## Si(110) surface with each topmost Si atom capped by one hydrogen atom, reaction Si-H* + MoOCl4 → Si-MoOCl3* + HCl, A = 1.25 nm², P = 10 Pa
transition-state theory on r²SCAN+rVV10 results
remark: this method missed its lab check on sticking probabilities; a lower path may exist; a spin crossing wasn't calculated; an electron probably moves on adsorption; its electronic state is in doubt
Arrhenius activation energy of the reaction from the adsorbed state at 250 °C: 1.34 eV
log10 of the pre-exponential factor for the reaction from the adsorbed state in s⁻¹ at 250 °C: 14.8
log10(k/s⁻¹) from the adsorbed state at 250 °C: 1.8

## O-WCl4*-bearing amorphous SiO2 surface with 4.1 OH per nm², made by O-H* + WCl5 → O-WCl4* + HCl, reaction WCl4* + H2 → WHCl3* + HCl, slab cell with a surface area of 1.45 nm²
rev-vdW-DF2//r²SCAN+rVV10 results
remark: not checked against measurements; one patch of a glass that a learned potential made; the precursor's own reaction is doubtful; the slab has a lower form
reaction energy from the separated reactants to the adsorbed products: 0.79 eV
energy of the separated products relative to the separated reactants: 1.25 eV
desorption energy of the gaseous by-product: 0.47 eV